First-principles data

With TM, we obtain for tetragonal BaMgAl [I4/mmm] a formation energy of -0.10 eV atom⁻¹.